First-principles data

Within r²SCAN+rVV10, triclinic C8H15FN6O4S [P-1, no. 2] is found to have a nearest neighbours (H–N) of 1.01 Å, a nearest neighbours (C–H) of 1.09 Å, a nearest neighbours (C–O) of 1.25 Å, a nearest neighbours (C–N) of 1.32 Å, a nearest neighbours (C–F) of 1.35 Å and a nearest neighbours (O–S) of 1.51 Å. Within r²SCAN+rVV10, triclinic C12H16N2O3 [P-1, no. 2] is found to have a nearest neighbours (H–N) of 1.01 Å, a nearest neighbours (C–H) of 1.08 Å, a nearest neighbours (C–O) of 1.24 Å, a nearest neighbours (C–N) of 1.34 Å, a nearest neighbours (C–C) of 1.39 Å and a nearest neighbours (O–N) of 1.41 Å. ZrRhCu4 [F-43m] was studied in DFT (r2SCAN), where its nearest neighbours (Cu–Cu) equals 2.40 Å, its nearest neighbours (Rh–Cu) equals 2.83 Å and its nearest neighbours (Zr–Cu) equals 2.83 Å. monoclinic IrNi5 [Cm, no. 8] was studied in DFT (r2SCAN), where its nearest neighbours (Ni–Ni) equals 2.45 Å and its nearest neighbours (Ni–Ir) equals 2.51 Å. Within DFT (r2SCAN), tetragonal Au5LaCa4 [P4/mmm, no. 123] is found to have a nearest neighbours (Ca–Au) of 3.13 Å and a nearest neighbours (La–Au) of 3.20 Å. Within DFT (r2SCAN), monoclinic Pd6RhV2 [C2/m, no. 12] is found to have a nearest neighbours (Pd–Pd) of 2.63 Å, a nearest neighbours (V–Pd) of 2.66 Å and a nearest neighbours (V–Rh) of 2.66 Å. Within DFT (r2SCAN), tetragonal Rh2ZrHfLi2Ge2 [P-4m2, no. 115] is found to have a nearest neighbours (Hf–Rh) of 2.68 Å, a nearest neighbours (Li–Ge) of 2.68 Å, a nearest neighbours (Li–Hf) of 2.68 Å, a nearest neighbours (Rh–Ge) of 2.68 Å and a nearest neighbours (Li–Zr) of 2.69 Å. triclinic C10H14INO3 [P-1, no. 2] was studied in r²SCAN+rVV10, where its nearest neighbours (C–H) equals 1.09 Å, its nearest neighbours (C–O) equals 1.21 Å, its nearest neighbours (C–N) equals 1.39 Å and its nearest neighbours (C–I) equals 2.21 Å.